First-principles data

According to ωB97M-V//ωB97X-D3(BJ), gaseous Mo(allyl)(CO)2 (name: (allyl)dicarbonylmolybdenum) (remark: a ground state's spin is unsure) has a spin degeneracy of the electronic ground state of 2.

According to r²SCAN+rVV10, the reaction Si-O + NH3 → Si-NH2 + H-O of one molecule with one Si-O bond in hydrogen-free a-SiOC containing 9 at.% carbon (Si42C10O64 cell) (prior to gas exposure, at one typical 1.61 Å bond between the Si to be attacked (bound to 4 O) and the leaving O (bound to 2 Si, bond angle 129°)) (remark: the glass is a bond-switching model) has a net atomic charge on the attacked Si (Bader) of 3.27 e and a leaving O Bader charge of -1.63 e.

At the RPBE level, tungsten cluster containing 4 atoms, supported on molybdenum(110) (unreacted with the surface) (remark: the same calculation in r2SCAN+rVV10 missed its lab check) shows an energy of the heaped or upright form less the flat-lying form of 2.02 eV.

According to RPBE//r²SCAN+rVV10, the etch step *RuO2 + *Cl → RuO2Cl(g) (the Ru is an adatom, and takes Cl from the terrace) on Ru(0001) with 4.0 Cl per nm² on its terrace (1.01 nm² cell) (remark: not checked against measurements; a higher saddle may lie on the way) has a reaction barrier of 0.43 eV and an activation energy of the reverse reaction, measured from the adsorbed products of 0.17 eV.

At the transition-state theory with Eckart tunneling on PW6B95-D3(BJ)//ωB97X-D3(BJ) level, the gas-phase oxidative addition Ir(hfac)(CO)2 + H2 → IrH2(hfac)(CO)2 (hfac: hexafluoroacetylacetonate) (remark: the same calculation in ωB97M-V missed its lab check on rates; may be far slower at low pressure) shows a log10(k∞/cm³ molecule⁻¹ s⁻¹) at 100 °C of -25.9, a log10(k∞/cm³ molecule⁻¹ s⁻¹) at 200 °C of -22.9, a log10(k∞/cm³ molecule⁻¹ s⁻¹) at 300 °C of -20.9 and a log10(k∞/cm³ molecule⁻¹ s⁻¹) at 400 °C of -19.5.

According to r2SCAN, the complex formed by a carbon-for-silicon substitution and a carbon-for-nitrogen substitution in beta-trisilicon tetranitride [P63/m] (net charge +3, at the N lattice position having 3 Si atoms 1.73 to 1.74 Å away) (remark: such values missed their lab check) has an initial-state chemical shift of the nitrogen 1s binding energy for one atom 1.9 Å from the centre of the defect, referenced to the perfect lattice of 4.06 eV, an initial-state chemical shift of the nitrogen 1s binding energy for one atom 2.0 Å from the centre of the defect, referenced to the perfect lattice of 3.25 eV, an initial-state chemical shift of the nitrogen 1s binding energy for one atom 2.1 Å from the centre of the defect, referenced to the perfect lattice of 3.22 eV, an initial-state chemical shift of the silicon 2p binding energy for one atom 2.3 Å from the centre of the defect, referenced to the perfect lattice of 1.97 eV, an initial-state chemical shift of the nitrogen 1s binding energy for one atom 2.9 Å from the centre of the defect, referenced to the perfect lattice of 1.60 eV and an initial-state chemical shift of the nitrogen 1s binding energy, referenced to the perfect host, for the atom with the 3rd highest value among 3 distinct kinds located 3.1 Å from the centre of the defect of 1.24 eV.

At the one-shot HSE06 on r²SCAN+rVV10 orbitals and geometries level, a free-standing GeO2(100) thin film (rutile, P42/mnm, 10 cation layers) (no adsorbates) (remark: not checked against measurements) shows a surface energy γ (mean of both faces) of 1.0 J m-2 and an energy relative to bulk rutile (P42/mnm) of 164.6 meV per cation.

At the PBEsol level, the jump of one host Hf atom into a neighboring Hf vacancy in Hf2Si [I4/mcm] (3.3 Å jump with fractional vector -0.31, 0, -0.5) (remark: not checked against measurements) shows an energy barrier Eb of 3.05 eV.

According to rev-vdW-DF2, Al(CH3)3 adsorbed on Al-terminated θ-CuAl2(001) precovered with 2.2 acac per nm² (1.83 nm² cell, acac: acetylacetonate) (remark: the layer has a lower arrangement that the search missed) has a r(Al–C) within the adsorbate of 1.97 angstrom.

According to r²SCAN-D4//ωB97X-D3(BJ), gaseous WH5⁺ (triplet, rearranged, cation of: tungsten pentahydride) has an Eel(S = 0) − Eel(S = 1) of 0.24 eV.

According to PBEsol ΔSCF on r²SCAN+rVV10 geometries, an Al atom (in C6H19AlHfN3O2; bonded to 2 O, and to 2 O of the surface) of the adsorbed product of the step Al-O-H* + Hf(NMe2)4 → Al-O-Hf(NMe2)3* + HNMe2 (earlier: AlMe3 monomer binds at O-H and loses Me as CH4, then H2O replaces the grafted group's Me with OH, releasing CH4 (twice)) on silanol-terminated SiO2 (α-cristobalite, (101) face) with 4.9 single ≡Si–OH sites per nm² (adsorbed at an areal density of 0.61/nm²) (remark: its lab check passed, but had no case like this; its calibration, in a metal, may not carry over; the product may have lower forms) has an EB(Al 2p3/2) (adsorbate-free surface E_vac = 0, calibrated to one experimental line) of 79.82 eV.

According to r²SCAN + Landauer transport, C at the Σ7 (111) twist grain boundary in fcc Cu (interstitial solute, 2.58×10¹⁴ atoms/cm²) (remark: this method missed its lab check on pure metals' clean boundaries; the solute changed the boundary's structure; may not be converged) has an additional specific resistance due to the solute of 0.288 fΩ m², a specific resistance of 0.392 fΩ m², an average reflection probability R of 30.4 % and a ballistic Landauer conductance per unit area of 0.7756 ×10¹⁵ S/m².

According to r2SCAN, a substitutional chlorine impurity (Cl_O) in an amorphous oxide of In and Ga in the atomic ratio 2:1 (EF = EC, with ½Cl2 and ½O2 as reference states) (remark: a learned potential made the glass; not checked against measurements; some sites trap no further electrons) has a standard deviation of the defect formation energy across sites (q = +1) of 0.32 eV.

At the PBEsol level, the band of the Si-Cl stretch of Cl bonded to Si (the lower in wavenumber of 2 such; 2 modes per cell) at the reacting site after the step SiH2Cl2(g) → SiH2Cl* + Cl* (at the two atoms of one dimer (bare Si and bare C)) on otherwise H-covered Si(001)-2×1 (2.4 nm² cell) (remark: not checked against measurements; the product may have lower forms; less sure, as it couples to atoms that were held) shows an infrared intensity per cell for polarization perpendicular to the surface of 20 km/mol.

At the r²SCAN+rVV10 level, a free-standing (001) slab of tetragonal (P42/nmc) ZrO2 with 12 cation layers (indices based on a 3.6 × 3.6 × 5.2 Å unit cell, bare surfaces) (remark: not checked against measurements; the k-mesh can miss a band edge) shows an E_vac − E_VBM averaged over both surfaces of 7.60 eV, a mean electron affinity of the two faces of 3.69 eV and a calculated energy band gap (counting any surface states) of 3.9 eV.

According to r²SCAN+rVV10 with PBEsol's Born charges and ε∞, the perovskite modification of CaTiO3 ((111) film at 0% biaxial strain, space group Pnma, pseudocubic axes a ≤ b ≤ c, single domain at 0 K and fixed strain) (remark: this method missed its lab check; a very soft mode makes the permittivity uncertain normal to the film; functionals disagree over twofold along one direction; functionals disagree on whether it's polar; its symmetry isn't settled; r2SCAN+rVV10 overestimates undoped CaTiO3's permittivity) has a minimum eigenvalue of the total (electronic + ionic) dielectric tensor of 254, a principal static dielectric constant ε2 (ε1 ≤ ε2 ≤ ε3) of 890 and a largest principal component of the total (electronic + ionic) static dielectric tensor of 7030.

According to ωB97X-D3(BJ), gaseous V(O)Me (name: methyloxovanadium) has a net atomic charge of vanadium in the Hirshfeld scheme of 0.61 e, a net atomic charge of oxygen in the Hirshfeld scheme of -0.39 e, a Hirshfeld charge on the CH₃ ligand of -0.23 e, a Hirshfeld spin population on the V atom of 2.11, a Hirshfeld spin population on the O atom of -0.12 and a Hirshfeld spin population on the methyl ligand of 0.01.

According to rev-vdW-DF2, solid Ga(C10H18NO2)2Cl (C10H18NO2 has SMILES CCOCCCN=C(C)C=C(C)[O-]) (crystalline molecular solid, P21/c symmetry, primitive-cell Z = 4) has a shortest Ga···C contact between neighbouring molecules of 3.80 angstrom.

At the RPBE//r²SCAN+rVV10 level, the reaction Ga (adatom) + Ge (top layer) → Ga (top layer) + Ge (adatom) (an adatom's exchange into the top layer) on clean (001) surface of germanium with 2×1 periodicity (cell cross-section 2.56 nm² parallel to the surface) (remark: not checked against measurements) shows an energy barrier of 0.73 eV and a reverse barrier of 0.37 eV.

According to RPBE, a single Ag adatom at a close-packed step on Ag(100) (remark: the same calculation in r2SCAN+rVV10 missed its lab check on barriers) has a terrace migration energy for hopping, upper terrace of 0.369 eV, an Ea for hopping along the step foot of 0.220 eV, a step-edge crossing barrier for a downward hop, referenced to the adatom at the upper edge of 0.438 eV, a ΔEES for the hopping mechanism, ETS(descent) − ETS(terrace) of 0.109 eV, a descent saddle-point energy for the exchange mechanism, relative to the upper-edge adsorption site of 0.449 eV and an EES (exchange), descent saddle relative to terrace saddle of 0.120 eV.

At the RPBE on r²SCAN+rVV10 geometries level, one Zr atom on free-standing graphene with a 21.8° tilt boundary of pentagons and heptagons (remark: not checked against measurements) shows an out-of-plane migration barrier through the layer from the landing site of 4.80 eV.

At the transition-state theory with Eckart tunneling on PW6B95-D3(BJ)//ωB97X-D3(BJ) level, the gas-phase reaction Al(CH3)3 + CH3OH → Al(CH3O)(CH3)2 + CH4 (remark: the same calculation in ωB97M-V missed its lab check on rates; overstated, as the saddle lies below the reactants) shows a log10(k∞/cm³ molecule⁻¹ s⁻¹) at 100 °C of -11.9, a log10(k∞/cm³ molecule⁻¹ s⁻¹) at 200 °C of -12.3, a log10(k∞/cm³ molecule⁻¹ s⁻¹) at 300 °C of -12.5 and a log10(k∞/cm³ molecule⁻¹ s⁻¹) at 400 °C of -12.6.

At the ωB97X-D3(BJ) level, gaseous TiPhCl3⁻ (doublet, anion of: trichloro(phenyl)titanium) shows a zero-point vibrational energy (ZPVE) of 2.546 eV.

According to r²SCAN+rVV10, the reaction Si-O + H2 → Si-H + H-O of one molecule with one Si-O bond in porous organosilicate glass (SiCOH) with a CH3:Si ratio of 2:3 (Si27C18O45H54 model) (for the bond that gave the lowest TS in the search) (remark: barely checked against measurements; the glass is a bond-switching model; probably about 0.2 eV too low, to judge by coupled cluster on molecules) has an activation energy relative to the molecule's lowest-energy state next to the bond of 2.42 eV.

At the r²SCAN on r²SCAN+rVV10 geometries level, a surface Ni atom (bonded to 6 Al and 4 Ni, and to Ga of the adsorbate; 0.2 Å below the adsorbate-free surface's top heavy atom) beside intact adsorbed GaCl3 on bare NiAl(110) (coverage 1.08 per nm²) (remark: at best metastable, as a reacted form is lower) shows a Bader charge on Ni in the ground state of -1.92 e and a QTAIM charge of Ni in the presence of the core hole, including the hole's charge of -1.15 e.

According to HSE06, an O atom (bonded to 5 Hf at 2.11 to 2.82 Å; 3.6 Å into the amorphous HfO2 from the SiO2/HfO2 interface nearest the channel's lower face) in a stack of HfO2/SiO2 on Si(001) (model 2) (remark: one small model of the interface) has a ground-state IAO charge of O of -0.84 e.

At the CCSD(T)//PBE0-D3(BJ) level, the gas-phase reaction AlMe2I → AlMeI + Me (remark: not checked against measurements) shows a reaction enthalpy for bond cleavage at 298 K of 339.1 kJ/mol.

At the PBEsol on rescaled r²SCAN geometries level, an additional O atom in a-Al60Ti40 (in one cell, at the highest saddle of the easiest endless path, with nearby atoms Al 1.89, Ti 2.00, Ti 2.00, Al 2.04 Å away, without zero-point energy) (remark: not checked against measurements; for H in metallic glasses such barriers are mostly above the measured ones; a learned potential made the glass) shows an activation energy for permeation per atom relative to triplet O2 gas of -2.96 eV and an activation energy of the diffusion coefficient of 1.78 eV.

According to r²SCAN+rVV10, the reaction Si-O + HF → Si-F + H-O of one molecule with one Si-O bond in fluorine-doped silicate glass (SiOF) with 7 at% F (Si36F8O68 supercell) (3 typical bonds, averaged) (remark: this method missed its lab check on reaction energies; the glass is a bond-switching model) has an energy change on reaction, starting from the free gas and the gas-free glass (negative when favoured) of -0.12 eV.

At the CCSD(T)//ωB97X-D3(BJ) level, the gas-phase dissociative electron attachment e⁻ + CuCl(OH) → Cu(OH) + Cl⁻ (remark: not checked against measurements) shows a 0 K thermochemical threshold energy of -0.55 eV.

According to DD-r²SCAN, an oxygen divacancy in β-gallia (O sites with 3 Ga ligands, mean bond length 1.91 Å, and 4 Ga ligands, mean bond length 2.01 Å, net spin moment 1 μB when the charge is +3 and 0 μB when it is +2, metastable geometry at charge +2) (remark: one charge is never the lowest (negative U); the pair isn't bound at some charges; such values missed their lab check) has a vertical emission energy for radiative capture of an electron by the defect in charge state +3 of 1.55 eV and a vertical optical ionization energy, electron to the conduction band, initial charge state +2 of 4.46 eV.

At the ωB97M-V//ωB97X-D3(BJ) level, the process e⁻ + NbF4(NCO) → NbF4⁻ + NCO (DEA, gas phase) (remark: not checked against measurements; far from the other functionals) shows a 0 K thermochemical threshold energy of 2.08 eV.